crystal & space group & theory & remark & B/G & longitudinal elastic wave velocity (vl) [km s⁻¹] & transverse speed of sound [km s⁻¹] & average speed of sound [km s⁻¹] & characteristic Debye temperature Θ [K] & minimum lattice contribution to the thermal conductivity [W/mK] \\
\hline
C12H8O2N4 & C2/m & r2SCAN+rVV10 & - & 2.44 & 3.96 & 2.04 & 2.28 & 323 & 1.0 \\
tetragonal Y2Mn3RuGe4 & P-4m2 & r2SCAN & metallic, and in good metals electrons carry most of the heat & 1.64 & 5.24 & 3.04 & 3.37 & 385 & 0.93 \\
La4ZnGa3 & I4/mmm & r2SCAN & metallic, and in good metals electrons carry most of the heat & 1.96 & 3.76 & 2.07 & 2.31 & 229 & 0.49 \\
tetragonal La5CuGa4 & P4/mmm & r2SCAN & metallic, and in good metals electrons carry most of the heat & 3.40 & 3.39 & 1.56 & 1.76 & 176 & 0.41 \\
cubic MgInCr4Se8 & F-43m & r2SCAN & metallic, and in good metals electrons carry most of the heat & 2.76 & 4.35 & 2.15 & 2.42 & 254 & 0.60 \\
cubic LaPt4Si12 & Im-3 & r2SCAN & metallic, and in good metals electrons carry most of the heat & 8.10 & 4.83 & 1.57 & 1.79 & 206 & 0.66 \\
tetragonal Fe2CoNi9 & P4/mmm & r2SCAN & metallic, and in good metals electrons carry most of the heat & 2.14 & 6.18 & 3.31 & 3.70 & 499 & 1.5 \\
Ca4AuSn3 & P4/mmm & r2SCAN & metallic, and in good metals electrons carry most of the heat & 1.74 & 3.83 & 2.18 & 2.43 & 241 & 0.51 \\
rhombohedral MgNi2SbO6 & R3 & r2SCAN+U & - & 5.12 & 6.19 & 2.44 & 2.76 & 378 & 1.3 \\
L21 Ru2VSi & - & r2SCAN & - & 1.84 & 7.21 & 4.05 & 4.50 & 573 & 1.6 \\
Sn2SiS4 & P21/c & r2SCAN+rVV10 & - & 1.60 & 3.21 & 1.87 & 2.08 & 213 & 0.46 \\
trigonal Ca10(PO4)6Se & P-3 & r2SCAN & - & 1.96 & 6.76 & 3.72 & 4.15 & 525 & 1.4 \\
orthorhombic Sr2ZnHfS5 & Cmc21 & r2SCAN & - & 1.72 & 4.44 & 2.54 & 2.82 & 296 & 0.66 \\
orthorhombic Ti6BiSb & Amm2 & r2SCAN & metallic, and in good metals electrons carry most of the heat & 2.22 & 5.00 & 2.65 & 2.96 & 335 & 0.83 \\
cubic Ni3Sb2S2 & I213 & r2SCAN & metallic, and in good metals electrons carry most of the heat & 3.11 & 4.17 & 1.98 & 2.22 & 257 & 0.68 \\
tetragonal Ca2MnPt3Ge4 & P-4m2 & r2SCAN & metallic, and in good metals electrons carry most of the heat & 3.40 & 4.06 & 1.87 & 2.10 & 235 & 0.61 \\